Simulation summary

Calculations on the reaction O-Ni(acac)* + HCOOH → O-Ni(O2CH)* + Hacac (co-reactant's ligand exchange; following O-H* + Ni(acac)2 → O-Ni(acac)* + Hacac; the grafted Ni is bonded to one O and one OH of the surface) on α-cristobalite SiO2(101) with 4.9 single silanols per nm² (1.63 nm² cell) with ωB97M-V//r²SCAN+rVV10 (remark: not checked against measurements) yield an adsorption energy before reaction (negative if bound) of -1.16 eV, a reaction energy (from the separated reactants to the separated products) of 0.79 eV, a reaction energy (from the separated reactants to the separated products, at the best site found) of 0.55 eV, a reaction energy (from the separated reactants to the adsorbed products, before desorption) of -0.45 eV and a desorption energy of the gaseous product of 1.24 eV.